* first intermediate in the aqueous cleavage of the Si-O bond of Si(OH)2F-OSi(OH)3 (a cluster model of SiO2) by water (helped by H2SO4), 3 further explicit waters, etchant at 1 mol/L, its parts already together, associative path; at this point: adduct: B3LYP-D4/C-PCM Si-O bond distance (bond to the leaving group) 1.650 angstrom
* second transition state in the aqueous cleavage of the Si-O bond of Si(OH)3-OH by two HF, 3 further explicit waters, etchant at 1 mol/L, its parts already together, associative path; at this point: 3 H transfers: B3LYP-D4/C-PCM Si-O bond distance (bond to the leaving group) 1.871 angstrom, imaginary frequency (absolute value) 529 1/cm
* SiF₃-OSi(OSiH₃)₃ cluster model of SiO₂ in the second intermediate state of silicon–oxygen bond scission by HF₂⁻ in water, 3 further explicit waters, etchant at 1 mol/L, associative path; at this point: adduct: B3LYP-D4/C-PCM Si-O bond distance (bond to the leaving group) 1.745 angstrom
* first intermediate in the aqueous cleavage of the Si-O bond of Si(OH)2F-OSiH3 (a cluster model of SiO2) by HF with H3O⁺, 3 further explicit waters, etchant at 1 mol/L, its parts already together, associative path; at this point: adduct: B3LYP-D4/C-PCM Si-O bond distance (bond to the leaving group) 1.652 angstrom
* the first transition state in the aqueous cleavage of the Si-O bond of Si(OH)2F-OSiH3 (a cluster model of SiO2) by H2PO4⁻, 3 further explicit waters, etchant at 1 mol/L, associative path; at this point: Si-O forms: B3LYP-D4/C-PCM Si-O bond distance (bond to the leaving group) 1.630 angstrom, imaginary frequency (absolute value) 140 1/cm, bond-forming Si–O distance 2.321 angstrom, ∠(forming bond, bond to LG) 81 degrees
* second intermediate in the aqueous cleavage of the Si-O bond of SiF3-OB(OH)3⁻ (a cluster model of borosilicate glass) by water (helped by H3PO4), 3 further explicit waters, etchant at 1 mol/L, associative path; at this point: adduct: B3LYP-D4/C-PCM Si-O bond distance (bond to the leaving group) 1.657 angstrom
* reactant complex for the gas-phase reaction of Si(OCH₃)₃(CH₂CH₂CH₃) with Si(OH)(OSiH₃)₃ to give Si(OCH₃)₂(CH₂CH₂CH₃)(OSi(OSiH₃)₃) and CH₃OH, singlet; second reactant: a molecular model of a lone silanol; surface modeled: silica: ωB97X-D3(BJ) d(Si–O) for the bond broken by the reaction 1.65 angstrom, Mayer bond order for the silicon–oxygen bond that undergoes cleavage in the reaction 1.07, d(H–O) for the bond broken by the reaction 0.98 angstrom, Mayer bond order for the hydrogen–oxygen bond that undergoes cleavage in the reaction 0.90, Si-O bond distance (bond that forms during the reaction) 3.72 angstrom, Mayer bond order of the Si–O bond formed in the reaction 0.00
* the intermediate in the aqueous cleavage of the Si-O bond of Si(CH3)2-O in the ring Si(CH3)2O(SiH2O)2 (a cluster model of a low-k organosilicate) by HF, 3 further explicit waters, etchant at 1 mol/L, associative path; at this point: adduct: B3LYP-D4/C-PCM Si-O bond distance (bond to the leaving group) 1.928 angstrom, internuclear separation R(Si–F) of the new bond 1.761 angstrom, angle between the newly formed bond and the leaving-group bond 174 degrees